Relaxed structures from a DFT study of Sc on Mg's site in MgZnSe2 (P-4m2)

They can include metastable forms and reference structures, such as a clean host or a free molecule. Learned potentials proposed many of the starting structures, and made any amorphous part.

A periodic cell (Mg11ScSe24Zn12, charge +1), relaxed in r2SCAN+rVV10 with forces of up to 0.13 eV/Å left:
48
Lattice="-4.0806 -8.1612 -5.8158 4.0806 -8.1612 5.8158 -8.1612 4.0806 5.8158" pbc="T T T"
Zn -6.174 -6.122 -2.868
Se -2.048 -12.237 -1.524
Se -6.118 -8.165 -1.527
Se -2.04 -8.162 -1.523
Se -6.126 -4.077 -1.534
Se -2.052 -4.089 -1.523
Mg -4.081 -8.162 0.006
Sc -12.238 -4.083 0.003
Mg -8.133 -4.082 0.019
Mg -4.095 -4.095 0.003
Se -4.081 -10.201 1.528
Se -0.003 -10.198 1.53
Se -8.15 -6.128 1.519
Se -4.078 -6.126 1.525
Se 0.003 -6.126 1.529
Se -8.155 -2.033 1.515
Se -4.087 -2.044 1.51
Se -0.004 -14.254 1.552
Se 0.001 -2.073 1.551
Zn -2.045 -10.197 2.906
Zn -6.122 -10.137 2.871
Zn -10.14 -6.116 2.935
Zn -6.109 -6.116 2.905
Zn -2.043 -6.119 2.9
Zn -6.118 -2.052 2.901
Zn -10.143 -2.046 2.935
Zn -2.101 -2.045 2.937
Se -6.099 -12.241 4.257
Se -6.116 -8.151 4.294
Se -2.032 -8.158 4.275
Se 2.024 -8.163 4.258
Se -6.124 -4.082 4.281
Se -2.04 -4.082 4.281
Se -6.118 -0.011 4.285
Mg -4.065 -8.158 5.802
Mg -0.029 -8.159 5.827
Mg -8.159 -8.126 5.794
Mg -8.152 -4.081 5.813
Mg -4.085 -4.08 5.796
Mg -0.014 -4.068 5.812
Mg -8.161 -0.039 5.79
Mg -4.079 -0.002 5.809
Se -4.082 -6.117 7.329
Se -0.005 -6.112 7.336
Se -4.077 -2.043 7.331
Zn -6.119 -6.18 8.682
Zn -2.05 -6.179 8.688
Zn -6.113 -1.986 8.682

A periodic cell (Mg11ScSe24Zn12, charge -1), relaxed in r2SCAN+rVV10 with forces of up to 0.16 eV/Å left:
48
Lattice="-4.0806 -8.1612 -5.8158 4.0806 -8.1612 5.8158 -8.1612 4.0806 5.8158" pbc="T T T"
Zn -6.27 -6.029 -2.832
Se -2.088 -4.154 -1.572
Se -2.013 -12.199 -1.523
Se -6.128 -8.13 -1.508
Se -1.998 -8.169 -1.424
Se -6.234 -4.038 -1.416
Mg -0.114 -4.094 -0.062
Mg -4.038 -12.208 0.013
Mg 0.002 -12.169 0.037
Mg -8.154 -8.114 0.025
Mg -4.068 -8.102 0
Mg -4.059 -4.046 -0.04
Mg -8.351 -4.014 0.112
Sc -11.944 -4.014 0.211
Se -4.051 -10.153 1.522
Se -4.036 -6.076 1.546
Se -4.039 -2.02 1.541
Se -0.197 -14.126 1.609
Se 0.013 -10.157 1.598
Se -8.07 -6.123 1.572
Se 0.055 -6.081 1.555
Se -0.024 -2.131 1.602
Se -7.992 -1.952 1.576
Zn -10.143 -3.198 2.047
Zn -6.107 -10.133 2.848
Zn -6.047 -6.115 2.948
Zn -1.99 -6.097 2.911
Zn -10.144 -6.034 2.908
Zn -2.036 -10.213 2.958
Zn 2.079 -6.094 2.963
Zn -6.033 -1.987 2.962
Zn -2.069 -2.035 2.96
Zn 2.037 -10.251 3.052
Se -6.084 -12.252 4.091
Se -6.094 -8.169 4.329
Se -1.984 -8.131 4.295
Se -6.086 -4.059 4.322
Se -2.02 -4.07 4.334
Se 2.169 -8.133 4.351
Se -6.124 0.055 4.352
Mg -4.024 -8.164 5.832
Mg 0.075 -8.156 5.81
Mg -4.063 -4.069 5.849
Mg -8.12 -4.058 5.868
Se -4.159 -6.115 7.33
Se -0.059 -6.114 7.315
Se -4.081 -2.005 7.332
Zn -2.111 -6.192 8.631

A periodic cell (Mg11ScSe24Zn12, charge -3), relaxed in r2SCAN+rVV10 with forces of up to 0.13 eV/Å left:
48
Lattice="-4.0806 -8.1612 -5.8158 4.0806 -8.1612 5.8158 -8.1612 4.0806 5.8158" pbc="T T T"
Zn -6.102 -6.121 -2.877
Se -2.188 -11.905 -1.571
Se -6.093 -4.036 -1.557
Se -6.117 -8.176 -1.504
Se -2 -8.146 -1.47
Se -1.957 -4.141 -1.504
Mg -8.154 -4.084 -0.071
Mg -4.039 -4.039 -0.069
Mg -4.096 -12.116 0.045
Mg -4.061 -8.234 0.048
Mg 0.034 -8.145 0.092
Mg 0.045 -4.107 0.086
Se -0.008 -10.373 1.356
Se -4.077 -6.073 1.446
Se -0.044 -1.874 1.376
Se -8.153 -6.086 1.479
Se -8.152 -2.053 1.477
Se -4.088 -2.022 1.501
Se -4.193 -10.169 1.63
Se 0.06 -6.118 1.593
Se 0.066 -14.237 1.701
Zn -2.044 -10.204 2.721
Zn -2 -6.098 2.808
Zn -10.27 -5.938 2.785
Zn -6.096 -6.012 2.851
Zn -6.12 -2.063 2.901
Zn -2.005 -2.03 2.869
Zn -10.122 -2.075 2.992
Zn -7.059 -10.157 3.722
Zn 2.623 -6.079 3.929
Se 1.909 -8.555 4.086
Se -5.996 -12.455 4.168
Se -2.01 -8.176 4.198
Se -6.082 -7.944 4.267
Se -2.056 -4.066 4.268
Se -6.117 -4.049 4.295
Se -6.104 -0.069 4.293
Sc -8.242 -11.874 5.502
Mg -8.241 -8.422 5.617
Mg -4.049 -8.198 5.702
Mg 0.052 -8.175 5.698
Mg -4.069 -4.045 5.85
Mg -4.078 -0.053 5.861
Se 0.093 -6.15 7.235
Se -3.992 -6.198 7.25
Se -4.238 -2.046 7.326
Zn -6.12 -6.398 8.508
Zn -1.938 -6.282 8.649

A periodic cell (Mg11ScSe24Zn12, charge -3, atomic moments summing to 1.1 μB), relaxed in r2SCAN+rVV10 with forces of up to 0.16 eV/Å left:
48
Lattice="-4.0806 -8.1612 -5.8158 4.0806 -8.1612 5.8158 -8.1612 4.0806 5.8158" pbc="T T T"
Zn -6.125 -6.104 -2.875
Se -2.18 -12.044 -1.571
Se -6.112 -8.17 -1.509
Se -2.007 -8.161 -1.473
Se -1.966 -4.079 -1.505
Se -6.113 -4.024 -1.525
Mg -4.049 -4.053 -0.058
Mg -4.114 -12.148 0.042
Mg -4.07 -8.247 0.049
Mg -8.169 -4.066 -0.037
Mg 0.029 -8.144 0.079
Se -0.06 -10.347 1.37
Se -4.068 -6.093 1.449
Se -0.014 -1.897 1.423
Se -8.155 -6.1 1.484
Se -8.132 -2.032 1.496
Se -4.074 -2.041 1.515
Se -4.22 -10.195 1.613
Se 0.077 -6.112 1.558
Se 0.077 -14.147 1.758
Zn -2.095 -10.217 2.736
Zn -6.097 -6.052 2.842
Zn -1.975 -6.113 2.794
Zn -10.24 -6.008 2.829
Zn -6.101 -2.057 2.897
Zn -2 -2.027 2.878
Zn -10.094 -2.049 3.003
Zn -6.995 -10.23 3.676
Se -6.004 -12.466 4.2
Se 1.902 -8.428 4.166
Se -2.038 -8.178 4.199
Se -2.047 -4.086 4.244
Se -6.078 -8.004 4.26
Se -6.132 -4.07 4.272
Se -6.107 -0.04 4.267
Sc -8.188 -11.845 5.643
Mg -8.218 -8.398 5.626
Mg -4.059 -8.179 5.731
Mg -0.013 -8.195 5.736
Mg -4.075 -4.07 5.79
Mg -4.079 -0.029 5.819
Mg -8.113 -0.008 5.881
Se 0.073 -6.156 7.241
Se -4.143 -2.054 7.246
Se -4.083 -6.162 7.257
Zn -6.193 -6.277 8.541
Zn -2.001 -6.249 8.582
Zn -5.367 -2.056 9.55

A periodic cell (Mg11ScSe24Zn12, charge -2, atomic moments summing to 0.6 μB), relaxed in r2SCAN+rVV10 with forces of up to 0.17 eV/Å left:
48
Lattice="-4.0806 -8.1612 -5.8158 4.0806 -8.1612 5.8158 -8.1612 4.0806 5.8158" pbc="T T T"
Zn -2.091 -10.096 -2.979
Zn -6.123 -6.105 -2.863
Se -2.184 -12.05 -1.555
Se -6.104 -8.162 -1.523
Se -2.02 -8.159 -1.486
Se -1.976 -4.098 -1.509
Se -6.09 -4.034 -1.545
Mg -8.115 -4.085 -0.022
Mg -4.048 -4.061 -0.046
Mg -4.13 -12.128 0.053
Mg -4.069 -8.235 0.052
Mg 0.014 -8.13 0.074
Mg 0.036 -4.1 0.073
Se -0.012 -10.327 1.384
Se -0.026 -1.9 1.417
Se -8.167 -6.116 1.494
Se -4.081 -6.095 1.466
Se -8.157 -2.046 1.502
Se -4.093 -2.042 1.519
Se -4.184 -10.179 1.622
Se 0.068 -6.111 1.571
Se 0.045 -14.202 1.687
Zn -2.055 -10.201 2.743
Zn -6.111 -6.071 2.846
Zn -1.987 -6.11 2.801
Zn -6.121 -2.07 2.913
Zn -2.014 -2.03 2.881
Zn -10.137 -2.054 2.994
Zn -6.989 -10.196 3.625
Se 1.871 -8.402 4.142
Se -5.967 -12.417 4.2
Se -2.037 -8.172 4.21
Se -2.048 -4.08 4.247
Se -6.071 -8.014 4.285
Se -6.143 -4.087 4.275
Se -6.119 -0.041 4.27
Sc -8.207 -11.912 5.554
Mg -8.219 -8.354 5.636
Mg -4.044 -8.187 5.749
Mg -0.032 -8.193 5.756
Mg -4.078 -4.082 5.781
Mg -4.075 -0.017 5.801
Se -4.144 -2.051 7.224
Se -4.034 -6.161 7.282
Se 0.071 -6.143 7.257
Zn -6.152 -6.296 8.564
Zn -1.972 -6.241 8.638
Zn -5.37 -2.026 9.498

A periodic cell (Mg11ScSe24Zn12, atomic moments summing to 0.7 μB), relaxed in r2SCAN+rVV10 with forces of up to 0.16 eV/Å left:
48
Lattice="-4.0806 -8.1612 -5.8158 4.0806 -8.1612 5.8158 -8.1612 4.0806 5.8158" pbc="T T T"
Sc -4.076 -8.155 -5.8
Zn -6.141 -6.093 -2.877
Se -2.03 -12.266 -1.523
Se -2.024 -8.163 -1.53
Se -6.13 -8.149 -1.519
Se -6.132 -4.054 -1.509
Se -2.036 -4.057 -1.501
Mg -4.074 -12.24 -0.008
Mg -4.072 -8.143 -0.017
Mg -8.173 -4.072 0.004
Mg -4.087 -4.068 0.007
Se -4.055 -10.187 1.492
Se -0.016 -10.207 1.505
Se -8.169 -6.114 1.524
Se -4.08 -6.113 1.523
Se -0.007 -6.119 1.512
Se -8.164 -2.03 1.526
Se -4.082 -2.028 1.533
Se 0.015 -14.202 1.612
Se -0.015 -2.103 1.607
Zn -6.1 -10.169 2.851
Zn -2.039 -10.197 2.9
Zn -10.183 -6.141 2.932
Zn -6.123 -6.115 2.9
Zn -2.04 -6.114 2.901
Zn -6.125 -2.033 2.899
Zn -2.071 -2.053 2.952
Zn -10.163 -2.012 2.953
Se -6.067 -12.211 4.21
Se 1.987 -8.18 4.211
Se -6.117 -8.155 4.273
Se -2.033 -8.156 4.274
Se -6.122 -4.074 4.278
Se -2.051 -4.097 4.311
Se -6.128 0.011 4.278
Mg -8.15 -8.16 5.804
Mg -4.073 -8.167 5.795
Mg 0.001 -8.16 5.804
Mg -8.153 -4.081 5.813
Mg -4.093 -4.087 5.817
Mg -8.154 0.006 5.818
Mg -4.094 0.015 5.806
Se -4.075 -6.137 7.327
Se 0.016 -6.122 7.328
Se -4.085 -2.028 7.318
Zn -6.136 -6.151 8.677
Zn -2.027 -6.127 8.694
Zn -6.125 -2.03 8.688

A periodic cell (Mg11ScSe24Zn12, charge -1), relaxed in r2SCAN+rVV10 with forces of up to 0.17 eV/Å left:
48
Lattice="-4.0806 -8.1612 -5.8158 4.0806 -8.1612 5.8158 -8.1612 4.0806 5.8158" pbc="T T T"
Zn -2.069 -10.129 -2.951
Zn -6.152 -6.114 -2.865
Se -6.086 -4.047 -1.556
Se -2.152 -12.119 -1.544
Se -6.097 -8.158 -1.536
Se -2.039 -8.16 -1.493
Se -1.99 -4.089 -1.52
Mg -4.132 -12.136 0.044
Mg -8.07 -4.091 0.015
Mg -4.056 -4.081 -0.036
Mg -4.081 -8.239 0.062
Mg 0.004 -8.103 0.061
Mg 0.028 -4.108 0.068
Se -0.018 -10.267 1.433
Se -0.016 -1.915 1.44
Se -8.166 -6.133 1.506
Se -4.078 -6.109 1.479
Se -4.095 -2.054 1.519
Se -8.158 -2.038 1.506
Se 0.027 -14.21 1.632
Se -4.199 -10.195 1.623
Se 0.09 -6.106 1.576
Zn -2.088 -10.19 2.768
Zn -1.973 -6.11 2.795
Zn -6.108 -6.088 2.851
Zn -6.119 -2.065 2.914
Zn -2.031 -2.032 2.889
Zn -10.139 -2.056 2.981
Zn -6.95 -10.208 3.525
Se 1.902 -8.354 4.224
Se -2.038 -8.161 4.221
Se -2.037 -4.086 4.237
Se -5.975 -12.402 4.255
Se -6.074 -8.054 4.29
Se -6.159 -4.092 4.264
Se -6.132 -0.02 4.263
Sc -8.168 -11.981 5.575
Mg -8.198 -8.251 5.673
Mg -4.083 -4.096 5.734
Mg -4.041 -8.177 5.761
Mg -0.07 -8.191 5.797
Mg -4.075 0.006 5.769
Se -4.118 -2.052 7.163
Se -4.061 -6.135 7.284
Se 0.037 -6.129 7.28
Zn -6.153 -6.265 8.581
Zn -2.015 -6.235 8.623
Zn -5.32 -2.045 9.376

A periodic cell (Mg23ScSe48Zn24, charge +1), relaxed in r2SCAN+rVV10:
96
Lattice="0 8.1612 11.6317 8.1612 -12.2419 0 8.1612 12.2419 0" pbc="T T T"
Mg 4.091 -4.089 -0.001
Mg 8.16 -4.077 0.002
Mg 12.229 -4.089 -0.001
Mg 4.115 0.001 0.015
Mg 8.16 0.002 0.002
Mg 12.205 0.001 0.015
Sc 16.32 0.002 0.005
Mg 4.093 4.091 -0.001
Mg 8.162 4.08 0.001
Mg 12.231 4.091 -0.001
Se 8.162 -6.121 1.53
Se 4.089 -2.043 1.52
Se 8.162 -2.039 1.525
Se 12.235 -2.043 1.52
Se 4.089 2.045 1.52
Se 8.162 2.042 1.525
Se 12.237 2.045 1.52
Se 4.082 6.122 1.528
Se 8.162 6.122 1.531
Se 12.242 6.122 1.528
Se 8.164 -10.183 1.554
Se 8.161 10.186 1.552
Zn 6.119 -6.118 2.902
Zn 10.205 -6.118 2.902
Zn 6.133 -2.039 2.914
Zn 10.192 -2.039 2.913
Zn 2.104 2.043 2.945
Zn 6.132 2.041 2.914
Zn 10.193 2.04 2.912
Zn 14.223 2.044 2.945
Zn 6.119 6.116 2.905
Zn 10.204 6.115 2.905
Zn 6.06 10.199 2.945
Zn 10.263 10.201 2.943
Se 6.118 -4.082 4.286
Se 10.204 -4.082 4.286
Se 2.039 0 4.298
Se 6.118 0 4.289
Se 10.206 0 4.289
Se 14.285 0 4.297
Se 2.041 4.084 4.288
Se 6.12 4.082 4.288
Se 10.202 4.081 4.288
Se 14.283 4.084 4.289
Se 6.123 8.159 4.29
Se 10.197 8.16 4.288
Mg 8.161 -4.077 5.798
Mg 4.09 0.005 5.824
Mg 8.161 0.014 5.806
Mg 12.233 0.005 5.824
Mg 4.085 4.078 5.816
Mg 8.161 4.081 5.814
Mg 12.235 4.078 5.815
Mg 4.076 8.161 5.813
Mg 8.16 8.162 5.822
Mg 12.245 8.163 5.81
Mg 8.161 12.243 5.833
Mg 8.161 16.312 5.812
Se 8.161 -6.117 7.332
Se 8.163 -2.039 7.332
Se 4.081 2.043 7.345
Se 8.162 2.041 7.341
Se 12.243 2.043 7.344
Se 4.083 6.124 7.344
Se 8.161 6.12 7.34
Se 12.239 6.126 7.341
Se 4.086 10.199 7.344
Se 8.162 10.201 7.344
Se 12.239 10.198 7.344
Se 8.162 14.287 7.345
Zn 6.121 -1.977 8.684
Zn 10.204 -1.974 8.684
Zn 6.124 2.05 8.716
Zn 10.2 2.053 8.715
Zn 2.041 6.063 8.685
Zn 6.127 6.116 8.726
Zn 10.195 6.117 8.726
Zn 14.279 6.061 8.684
Zn 6.127 10.205 8.728
Zn 10.198 10.205 8.728
Zn 6.121 14.273 8.718
Zn 10.203 14.274 8.719
Se 6.117 0.008 10.111
Se 10.208 0.01 10.11
Se 2.045 4.076 10.11
Se 6.124 4.079 10.105
Se 10.198 4.081 10.105
Se 14.277 4.076 10.11
Se 2.05 8.165 10.082
Se 6.121 8.16 10.1
Se 10.2 8.161 10.1
Se 14.27 8.163 10.079
Se 6.125 12.243 10.104
Se 10.199 12.243 10.104
Mg 8.162 0.037 11.613
Mg 8.16 16.287 11.613

A periodic cell (Mg11ScSe24Zn12, charge +1), relaxed in HSE06:
48
Lattice="-4.0806 -8.1612 -5.8158 4.0806 -8.1612 5.8158 -8.1612 4.0806 5.8158" pbc="T T T"
Zn -6.175 -6.125 -2.875
Se -2.049 -12.238 -1.518
Se -6.116 -8.166 -1.522
Se -2.041 -8.164 -1.517
Se -6.125 -4.081 -1.529
Se -2.05 -4.088 -1.52
Mg -4.08 -8.162 0.007
Sc -12.238 -4.083 0.003
Mg -8.136 -4.081 0.017
Mg -4.092 -4.094 0.002
Se -0.002 -14.271 1.535
Se -4.079 -10.203 1.523
Se -0.003 -10.2 1.524
Se -8.152 -6.127 1.512
Se -4.079 -6.124 1.518
Se 0.002 -6.123 1.523
Se 0.001 -2.057 1.534
Se -8.156 -2.033 1.508
Se -4.087 -2.044 1.506
Zn -2.044 -10.196 2.91
Zn -6.12 -10.142 2.874
Zn -10.143 -6.117 2.932
Zn -6.11 -6.114 2.904
Zn -2.046 -6.12 2.901
Zn -6.119 -2.05 2.903
Zn -10.145 -2.048 2.934
Zn -2.097 -2.044 2.933
Se -6.114 -12.241 4.275
Se -6.119 -8.152 4.297
Se -2.032 -8.157 4.286
Se 2.039 -8.162 4.275
Se -6.124 -4.08 4.288
Se -2.04 -4.082 4.286
Se -6.117 -0.009 4.292
Mg -4.07 -8.157 5.802
Mg -0.025 -8.161 5.827
Mg -8.16 -8.13 5.795
Mg -8.152 -4.081 5.814
Mg -4.084 -4.08 5.797
Mg -0.014 -4.068 5.813
Mg -8.16 -0.033 5.791
Mg -4.078 -0.003 5.81
Se -4.08 -6.116 7.323
Se -0.006 -6.112 7.327
Se -4.076 -2.045 7.327
Zn -6.116 -6.175 8.683
Zn -2.048 -6.174 8.691
Zn -6.113 -1.989 8.683

A periodic cell (Mg11ScSe24Zn12, net moment 1 μB), relaxed in HSE06:
48
Lattice="-4.0806 -8.1612 -5.8158 4.0806 -8.1612 5.8158 -8.1612 4.0806 5.8158" pbc="T T T"
Zn -2.016 -10.219 -2.874
Zn -6.134 -6.1 -2.878
Se -2.03 -12.268 -1.516
Se -6.127 -8.158 -1.514
Se -2.027 -8.157 -1.517
Se -6.126 -4.059 -1.503
Se -2.037 -4.058 -1.504
Mg -4.073 -8.148 -0.015
Sc -12.235 -4.085 0
Mg -8.166 -4.074 0.005
Mg -4.081 -4.077 0.008
Se -4.065 -10.194 1.488
Se -0.012 -10.209 1.498
Se -8.167 -6.118 1.518
Se -4.084 -6.12 1.517
Se -0.018 -6.116 1.501
Se -8.163 -2.034 1.52
Se -4.079 -2.037 1.523
Se 0.009 -14.222 1.595
Se 0.001 -2.103 1.601
Zn -6.102 -10.182 2.862
Zn -2.042 -10.202 2.897
Zn -6.123 -6.12 2.901
Zn -2.045 -6.12 2.903
Zn -2.062 -2.058 2.944
Zn -10.175 -2.017 2.941
Zn -6.12 -2.04 2.903
Se -6.057 -12.241 4.208
Se 1.983 -8.167 4.214
Se -6.122 -8.163 4.281
Se -2.044 -8.165 4.28
Se -6.123 -4.081 4.287
Se -2.049 -4.1 4.316
Se -6.122 0.004 4.285
Mg -8.153 -8.169 5.81
Mg -4.082 -8.171 5.798
Mg -0.005 -8.174 5.798
Mg -8.155 -4.081 5.811
Mg -4.095 -4.088 5.818
Mg 0.007 -4.087 5.811
Mg -8.153 0.006 5.813
Mg -4.088 0.009 5.81
Se -4.082 -6.138 7.316
Se 0.025 -6.136 7.315
Se -4.081 -2.034 7.315
Zn -6.135 -6.144 8.683
Zn -2.021 -6.142 8.679
Zn -6.135 -2.028 8.683

A periodic cell (Mg11ScSe24Zn12, charge -1), relaxed in HSE06:
48
Lattice="-4.0806 -8.1612 -5.8158 4.0806 -8.1612 5.8158 -8.1612 4.0806 5.8158" pbc="T T T"
Zn -6.266 -6.031 -2.836
Se -2.085 -4.164 -1.574
Se -2.017 -12.211 -1.519
Se -6.124 -8.126 -1.502
Se -1.993 -8.18 -1.42
Se -6.233 -4.04 -1.41
Mg -0.116 -4.086 -0.062
Mg -4.039 -12.212 0.014
Mg -0.004 -12.168 0.034
Mg -8.152 -8.116 0.025
Mg -4.065 -8.103 0
Mg -4.052 -4.043 -0.044
Mg -8.358 -4.012 0.109
Sc -11.937 -4.004 0.208
Se -4.053 -10.155 1.517
Se -4.042 -6.074 1.538
Se 0.054 -6.079 1.546
Se -4.035 -2.021 1.537
Se -0.2 -14.134 1.586
Se 0.02 -10.161 1.594
Se -8.078 -6.119 1.563
Se -0.015 -2.107 1.583
Se -7.99 -1.949 1.562
Zn -10.146 -3.159 2.072
Zn -6.107 -10.136 2.856
Zn -10.149 -6.052 2.912
Zn -6.054 -6.109 2.949
Zn -1.993 -6.101 2.909
Zn -2.034 -10.214 2.957
Zn 2.076 -6.108 2.965
Zn -6.034 -1.989 2.961
Zn -2.057 -2.029 2.958
Zn 2.038 -10.249 3.059
Se -6.099 -12.257 4.105
Se -6.099 -8.165 4.335
Se -1.982 -8.133 4.304
Se -6.086 -4.057 4.33
Se -2.019 -4.071 4.335
Se 2.185 -8.134 4.372
Se -6.126 0.051 4.359
Mg -4.029 -8.158 5.827
Mg 0.082 -8.158 5.809
Mg -4.061 -4.071 5.849
Mg -8.116 -4.061 5.872
Se -4.166 -6.116 7.325
Se -0.062 -6.117 7.31
Se -4.081 -2.008 7.329
Zn -2.116 -6.194 8.632

A periodic cell (Mg11ScSe24Zn12, charge -3), relaxed in HSE06 with forces of up to 0.15 eV/Å left:
48
Lattice="-4.0806 -8.1612 -5.8158 4.0806 -8.1612 5.8158 -8.1612 4.0806 5.8158" pbc="T T T"
Zn -6.101 -6.117 -2.884
Se -2.185 -11.889 -1.57
Se -6.111 -8.169 -1.502
Se -1.998 -8.146 -1.472
Se -1.944 -4.142 -1.495
Se -6.097 -4.034 -1.548
Mg -8.16 -4.087 -0.066
Mg -4.034 -4.038 -0.069
Mg -4.09 -12.111 0.047
Mg -4.055 -8.242 0.047
Mg 0.028 -8.143 0.1
Mg 0.048 -4.093 0.099
Se -0.008 -10.381 1.335
Se -0.054 -1.84 1.343
Se -4.081 -6.078 1.44
Se -8.159 -6.09 1.475
Se -8.149 -2.053 1.475
Se -4.077 -2.019 1.495
Se -4.195 -10.168 1.631
Se 0.071 -6.112 1.586
Se 0.065 -14.269 1.684
Zn -2.04 -10.204 2.716
Zn -1.995 -6.103 2.805
Zn -10.284 -5.928 2.767
Zn -6.102 -6.012 2.85
Zn -6.115 -2.065 2.898
Zn -1.993 -2.028 2.868
Zn -10.128 -2.075 2.983
Zn -7.058 -10.159 3.707
Zn 2.596 -6.08 3.946
Se 1.942 -8.572 4.104
Se -6.016 -12.464 4.2
Se -2.008 -8.179 4.208
Se -6.087 -7.942 4.281
Se -2.052 -4.072 4.272
Se -6.121 -4.049 4.31
Se -6.107 -0.071 4.304
Sc -8.252 -11.868 5.5
Mg -8.25 -8.438 5.623
Mg -4.05 -8.197 5.705
Mg 0.074 -8.175 5.691
Mg -4.067 -4.042 5.854
Mg -4.074 -0.053 5.859
Se -3.994 -6.197 7.247
Se 0.091 -6.15 7.229
Se -4.247 -2.041 7.319
Zn -6.124 -6.407 8.505
Zn -1.942 -6.277 8.652

A periodic cell (Mg11ScSe24Zn12, charge -2, net moment 1 μB), relaxed in HSE06 with forces of up to 0.13 eV/Å left:
48
Lattice="-4.0806 -8.1612 -5.8158 4.0806 -8.1612 5.8158 -8.1612 4.0806 5.8158" pbc="T T T"
Zn -2.111 -10.106 -2.991
Zn -6.117 -6.103 -2.87
Zn -1.987 -6.132 -2.826
Se -2.185 -12.061 -1.549
Se -6.103 -8.16 -1.52
Se -2.017 -8.165 -1.495
Se -1.962 -4.087 -1.502
Se -6.093 -4.032 -1.534
Mg -4.062 -8.242 0.045
Mg -8.122 -4.087 -0.017
Mg -4.04 -4.062 -0.046
Mg -4.13 -12.123 0.057
Mg 0.006 -8.125 0.079
Mg 0.036 -4.087 0.087
Se -0.008 -10.328 1.372
Se -0.032 -1.877 1.389
Se -8.174 -6.118 1.497
Se -4.082 -6.103 1.458
Se -8.163 -2.047 1.501
Se -4.081 -2.043 1.515
Se -4.191 -10.174 1.618
Se 0.078 -6.105 1.563
Se 0.044 -14.23 1.664
Zn -2.058 -10.201 2.738
Zn -6.111 -6.07 2.848
Zn -1.98 -6.109 2.797
Zn -6.12 -2.068 2.908
Zn -1.997 -2.032 2.877
Zn -6.979 -10.203 3.617
Se -5.978 -12.417 4.223
Se 1.886 -8.392 4.168
Se -2.039 -8.171 4.214
Se -6.069 -8.019 4.296
Se -6.149 -4.083 4.288
Se -2.049 -4.084 4.257
Se -6.128 -0.037 4.279
Sc -8.207 -11.926 5.565
Mg -8.222 -8.364 5.641
Mg -4.041 -8.186 5.755
Mg -0.027 -8.197 5.755
Mg -4.081 -4.084 5.786
Mg -4.078 -0.013 5.8
Se 0.072 -6.143 7.249
Se -4.14 -2.046 7.213
Se -4.036 -6.161 7.278
Zn -6.152 -6.28 8.57
Zn -1.975 -6.231 8.64
Zn -5.374 -2.031 9.485

A periodic cell (Mg11ScSe24Zn12, charge +1), relaxed in DD-RSH-CAM:
48
Lattice="-4.0806 -8.1612 -5.8158 4.0806 -8.1612 5.8158 -8.1612 4.0806 5.8158" pbc="T T T"
Zn -6.174 -6.124 -2.873
Se -2.049 -12.241 -1.503
Se -6.115 -8.166 -1.508
Se -2.041 -8.164 -1.502
Se -6.123 -4.079 -1.514
Se -2.049 -4.085 -1.505
Mg -4.079 -8.161 0.007
Sc -12.238 -4.083 0.002
Mg -8.132 -4.081 0.019
Mg -4.091 -4.093 0.003
Se -0.002 -14.266 1.523
Se -4.078 -10.202 1.507
Se -0.004 -10.199 1.509
Se -8.153 -6.128 1.497
Se -4.08 -6.124 1.503
Se 0 -6.124 1.508
Se 0.001 -2.062 1.521
Se -8.157 -2.032 1.494
Se -4.086 -2.044 1.492
Zn -2.044 -10.196 2.91
Zn -6.118 -10.143 2.872
Zn -10.144 -6.119 2.935
Zn -6.111 -6.114 2.904
Zn -2.047 -6.12 2.901
Zn -10.145 -2.047 2.936
Zn -6.119 -2.049 2.902
Zn -2.097 -2.045 2.935
Se -6.107 -12.242 4.288
Se -6.12 -8.153 4.311
Se -2.035 -8.157 4.3
Se 2.033 -8.162 4.288
Se -6.124 -4.08 4.302
Se -2.04 -4.083 4.302
Se -6.117 -0.007 4.306
Mg -4.071 -8.157 5.802
Mg -0.029 -8.161 5.827
Mg -8.16 -8.128 5.794
Mg -8.152 -4.081 5.813
Mg -4.085 -4.08 5.797
Mg -0.014 -4.068 5.813
Mg -8.159 -0.036 5.791
Mg -4.078 -0.004 5.81
Se -4.08 -6.116 7.309
Se -0.003 -6.113 7.312
Se -4.076 -2.046 7.312
Zn -6.117 -6.174 8.682
Zn -2.046 -6.174 8.688
Zn -6.115 -1.99 8.682

A periodic cell (Mg11ScSe24Zn12, charge -1), relaxed in DD-RSH-CAM:
48
Lattice="-4.0806 -8.1612 -5.8158 4.0806 -8.1612 5.8158 -8.1612 4.0806 5.8158" pbc="T T T"
Zn -6.264 -6.028 -2.829
Se -2.087 -4.189 -1.572
Se -2.019 -12.2 -1.513
Se -6.121 -8.128 -1.489
Se -1.992 -8.181 -1.393
Se -6.24 -4.038 -1.387
Mg -0.12 -4.101 -0.067
Mg -4.037 -12.211 0.013
Mg -0.008 -12.16 0.03
Mg -8.15 -8.116 0.024
Mg -4.065 -8.101 0.004
Mg -4.053 -4.049 -0.049
Mg -8.371 -4.014 0.12
Sc -11.929 -4.009 0.206
Se -4.051 -10.155 1.501
Se -8.073 -6.124 1.549
Se -4.043 -6.073 1.526
Se 0.057 -6.083 1.537
Se -4.035 -2.026 1.519
Se -7.982 -1.939 1.543
Se -0.204 -14.126 1.569
Se 0.022 -10.16 1.585
Se -0.026 -2.122 1.561
Zn -10.146 -3.106 2.117
Zn -6.107 -10.133 2.851
Zn -1.994 -6.1 2.908
Zn -10.154 -6.04 2.898
Zn -2.036 -10.216 2.96
Zn -6.055 -6.109 2.95
Zn 2.079 -6.108 2.969
Zn -6.032 -1.988 2.963
Zn -2.06 -2.031 2.958
Zn 2.04 -10.262 3.055
Se -6.094 -12.261 4.103
Se -6.101 -8.166 4.349
Se -1.98 -8.132 4.315
Se -6.087 -4.057 4.343
Se 2.189 -8.143 4.39
Se -2.019 -4.072 4.351
Se -6.125 0.05 4.375
Mg -4.029 -8.152 5.822
Mg 0.08 -8.16 5.811
Mg -4.062 -4.069 5.848
Mg -8.113 -4.06 5.876
Se -4.166 -6.114 7.308
Se -0.055 -6.118 7.294
Se -4.083 -2.008 7.313
Zn -2.114 -6.203 8.626
